r²SCAN+rVV10 predicts that a Sn-on-Ga substitution in tetragonal MnGaGe (space group P4/nmm, no. 129) (1 of 8 replaced) (remark: doubtful) has a net spin moment of the cell of 25.61 μB. PBEsol+DMFT predicts that an Ag-on-Rh substitution in tetragonal ScRh2Pt (space group P4/mmm, no. 123) (6.25% Ag substitution) has a largest lasting moment of a d shell in the paramagnet of 0.114 μB and a largest instantaneous moment of a d shell of 1.240 μB.